With r2SCAN with HSE06 band edges, we obtain for Al$_{\mathrm{Zn}}$ in Bi$_2$ZnZrO$_6$ (space group R3) (under the most favorable growth conditions for the defect) an E$_{form}$ at the VBM (q = +1) of -1.92 eV, an E$_{form}$ at the VBM (q = 0) of 1.40 eV and an E$_{form}$ at the VBM (q = -1) of 4.80 eV. Calculations on a (101)-oriented surface of Na$_6$(PO$_4$)$_2$·H$_2$O (space group C2/c) (terminated by NaO over Na) with r²SCAN yield a theoretical surface band gap of 4.37 eV. With DD-RSH-CAM, we obtain for interstitial H in Ca3MgO4 (space group Cmmm) a (1−/1+) thermodynamic transition level above the valence band edge of 5.02 eV and a (1−/1+) thermodynamic transition level below the conduction band edge of 2.29 eV. With r2SCAN+rVV10 with HSE06 band edges, we obtain for V$_{\mathrm{Ba}}$ in BaAgTeF (space group P4/nmm) (under the most favorable growth conditions for the defect) (remark: further charges may be stable) a formation energy ΔE$_f$ with the Fermi level at the center of the bandgap of -0.30 eV. With r²SCAN, we obtain for a (100)-oriented surface of La$_4$O$_4$Se$_2$S (space group Amm2) (terminated by a half-occupied layer of LaO over Se) a surface energy γ of 0.88 J/m^2. Calculations on F$_{\mathrm{Se}}$ in ordered Mg$_{0.75}$Zn$_{0.25}$Se (space group P$\bar{4}$3m) with HSE06 yield a (1−/1+) thermodynamic transition level above the valence band edge of 2.80 eV and a (1−/1+) thermodynamic transition level below the conduction band edge of 0.45 eV. With r2SCAN+U, we obtain for a (1$\bar{1}$0)-oriented surface of MnSnF$_4$ (space group P$\bar{1}$) (terminated by a half-occupied layer of Sn$_2$F$_2$ over F) an outward relaxation of surface Sn atoms relative to the slab center of -0.08 Å and an outward relaxation of surface F atoms relative to the slab center of 0.01 Å. Calculations on Si$_{\mathrm{As}}$ in CdAs$_2$ (space group I4$_1$22) (under the most favorable growth conditions for the defect) with r2SCAN+rVV10 with HSE06 band edges yield an E$_{form}$ at the VBM (q = 0) of 1.81 eV and an E$_{form}$ at the VBM (q = -1) of 1.82 eV. With r2SCAN+rVV10 with HSE06 band edges, we obtain for Ge$_{\mathrm{Mg}}$ in MgCdGe$_2$As$_4$ (space group I$\bar{4}$) (under the most favorable growth conditions for the defect) an E$_{form}$ at the VBM (q = +2) of -0.10 eV, an E$_{form}$ at the VBM (q = +1) of 0.54 eV, an E$_{form}$ at the VBM (q = 0) of 1.34 eV, an E$_{form}$ at the VBM (q = -1) of 3.09 eV and an E$_{form}$ at the VBM (q = -2) of 4.48 eV. Calculations on Al$_{\mathrm{Si}}$–F$_{\mathrm{C}}$ in 4H-SiC (space group P6$_3$mc) with r²SCAN yield a metastable (1+/2+) thermodynamic transition level above the valence band edge of 1.12 eV and a metastable (0/1+) thermodynamic transition level above the valence band edge of 1.01 eV. With r²SCAN, we obtain for a neutral P vacancy in Ni3P (space group I-4) (P-rich) a ΔE$_f$ of 3.11 eV. Calculations on a (33$\bar{1}$)-oriented surface of Mg$_3$TeSe$_2$ (space group Cc) (terminated by Mg over Mg$_2$TeSe$_2$, from the bulk band edges) with r2SCAN+rVV10 yield an EA of 3.25 eV.